Calculated properties

| Compound | System | Functional | Remark | Result |
|---|---|---|---|---|
| gaseous CoCp(OH2) | name: aqua(cyclopentadienyl)cobalt | r2SCAN-D4//ωB97X-D3(BJ) | not checked against measurements | IP_vert 6.06 eV; adiabatic ionization potential 5.93 eV; vertical EA 0.30 eV; adiabatic EA with rearrangement of the anion 1.73 eV; VDE (rearranged anion) 1.38 eV |
| gaseous MoSCl | name: chlorosulfidomolybdenum | PBE0-D3(BJ)//ωB97X-D3(BJ) | not checked against measurements | IP_vert 8.60 eV; adiabatic ionization potential 8.28 eV; vertical EA 1.78 eV; adiabatic electron affinity (AEA) 2.01 eV; vertical detachment energy of the anion 2.17 eV |
| gaseous PH2(NCO) | name: (isocyanato)phosphine | r2SCAN-D4//ωB97X-D3(BJ) | not checked against measurements | IP_vert 9.65 eV; adiabatic ionization potential 9.11 eV; adiabatic EA with the anion optimized to a complex of weakly interacting fragments 0.39 eV; VDE of the anionic complex of weakly interacting fragments 2.67 eV |
| gaseous [GaF3]2 | name: gallium trifluoride dimer | B2GP-PLYP-D3(BJ)//ωB97X-D3(BJ) | - | IP_vert 14.68 eV |
| gaseous PO(OH) | name: hydroxooxophosphorus | CCSD(T)//ωB97X-D3(BJ) | not checked against measurements | IP_vert 11.30 eV; adiabatic ionization potential 10.98 eV; adiabatic electron affinity (AEA) 0.28 eV; vertical detachment energy of the anion 0.54 eV |
| gaseous TaCl5(AsH3) | name: (arsine)pentachlorotantalum | r2SCAN-D4//ωB97X-D3(BJ) | not checked against measurements | IP_vert 9.86 eV; vertical EA 1.91 eV; adiabatic electron affinity (AEA) 2.24 eV; vertical detachment energy of the anion 2.52 eV |
| gaseous Se(OMe) | name: methoxoselenium | ωB97M-V//ωB97X-D3(BJ) | not checked against measurements | IP_vert 8.92 eV; adiabatic ionization potential 8.74 eV; vertical EA 1.59 eV; adiabatic electron affinity (AEA) 1.81 eV; vertical detachment energy of the anion 1.94 eV |
| gaseous HfCl(OEt) | name: chloro(ethoxo)hafnium | PBE0-D3(BJ)//ωB97X-D3(BJ) | not checked against measurements; the spin-orbit correction may lower a closed shell slightly too much | IP_vert 7.13 eV; adiabatic ionization potential 6.54 eV; vertical EA 0.68 eV; adiabatic electron affinity (AEA) 0.80 eV |
| gaseous Rh(O)H | name: hydridooxorhodium | ωB97M-V//ωB97X-D3(BJ) | not checked against measurements | IP_vert 9.30 eV; adiabatic ionization potential 9.11 eV; vertical EA 1.64 eV |
| gaseous GeMe3I | name: iodotrimethylgermane | PBE0-D3(BJ)//ωB97X-D3(BJ) | not checked against measurements | IP_vert 8.86 eV; adiabatic ionization potential 8.62 eV; adiabatic EA with the anion optimized to a complex of weakly interacting fragments 0.17 eV |
| gaseous W(PF3)2 | name: bis(trifluorophosphine)tungsten | B2GP-PLYP-D3(BJ)//ωB97X-D3(BJ) | not checked against measurements | IP_vert 7.88 eV; vertical EA 1.83 eV; adiabatic electron affinity (AEA) 2.15 eV; vertical detachment energy of the anion 2.47 eV |
| gaseous ClF4 | name: chlorine tetrafluoride | CCSD(T)//ωB97X-D3(BJ) | not checked against measurements | IP_vert 12.46 eV; adiabatic ionization potential 11.00 eV; vertical EA 3.94 eV; adiabatic electron affinity (AEA) 5.46 eV; vertical detachment energy of the anion 6.40 eV |
| gaseous PHF2 | name: difluorophosphine | r2SCAN-D4//ωB97X-D3(BJ) | this method's mean absolute error is over its lab check's limit | IP_vert 10.63 eV |
| gaseous Mo(NtBu)Br2 | name: dibromo(tert-butylimido)molybdenum | PBE0-D3(BJ)//ωB97X-D3(BJ) | not checked against measurements | IP_vert 7.97 eV; adiabatic ionization potential 7.72 eV; vertical EA 1.35 eV |
| gaseous Hf(MeCp) | name: (methylcyclopentadienyl)hafnium | B2GP-PLYP-D3(BJ)//ωB97X-D3(BJ) | not checked against measurements; spin-contaminated | IP_vert 5.86 eV; vertical EA 0.16 eV |
| gaseous BMe2(AsH3) | name: (arsine)dimethylboron | CCSD(T)//ωB97X-D3(BJ) | not checked against measurements; the neutral has a lower form | IP_vert 5.83 eV; adiabatic ionization potential 5.37 eV; adiabatic EA with rearrangement of the anion 3.51 eV |
| gaseous LuCl2 | name: lutetium dichloride | CCSD(T)//ωB97X-D3(BJ) | not checked against measurements | IP_vert 7.02 eV; adiabatic ionization potential 6.96 eV; vertical EA 1.68 eV; adiabatic electron affinity (AEA) 1.82 eV; vertical detachment energy of the anion 1.87 eV |
| gaseous Ta(NtBu)Cl | name: (tert-butylimido)chlorotantalum | B2GP-PLYP-D3(BJ)//ωB97X-D3(BJ) | not checked against measurements | IP_vert 6.97 eV; adiabatic ionization potential 6.74 eV; vertical EA 1.31 eV; adiabatic electron affinity (AEA) 1.70 eV; vertical detachment energy of the anion 1.93 eV |
| gaseous ZnMe(CH2Ph) | name: (benzyl)(methyl)zinc | PBE0-D3(BJ)//ωB97X-D3(BJ) | - | IP_vert 7.78 eV |
| gaseous PtBr(CO)2 | name: bromodicarbonylplatinum | ωB97M-V//ωB97X-D3(BJ) | not checked against measurements | IP_vert 8.64 eV; adiabatic ionization potential 8.36 eV; vertical EA 2.33 eV; adiabatic electron affinity (AEA) 3.07 eV; vertical detachment energy of the anion 3.84 eV |
| gaseous P(CF3) | name: (trifluoromethyl)phosphorus | r2SCAN-D4//ωB97X-D3(BJ) | not checked against measurements | IP_vert 10.68 eV; adiabatic IP (cation undergoes rearrangement) 8.10 eV; vertical EA 1.59 eV; adiabatic electron affinity (AEA) 1.80 eV; vertical detachment energy of the anion 1.91 eV |
| gaseous C2F5COF | name: pentafluoropropionyl fluoride | r2SCAN-D4//ωB97X-D3(BJ) | this method's mean absolute error is over its lab check's limit | IP_vert 12.00 eV; adiabatic electron affinity (AEA) 0.85 eV |
| gaseous Rh(thd) | name: (2,2,6,6-tetramethyl-3,5-heptanedionato)rhodium | B2GP-PLYP-D3(BJ)//ωB97X-D3(BJ) | not checked against measurements; a ground state's spin is unsure | IP_vert 6.81 eV; adiabatic ionization potential 6.68 eV; adiabatic electron affinity (AEA) 0.58 eV; vertical detachment energy of the anion 0.63 eV |
| gaseous InMe3(OH2) | name: aquatrimethylindium | CCSD(T)//ωB97X-D3(BJ) | not checked against measurements | IP_vert 8.72 eV; adiabatic ionization potential 7.57 eV; adiabatic EA with the anion optimized to a complex of weakly interacting fragments 0.22 eV; VDE of the anionic complex of weakly interacting fragments 1.39 eV |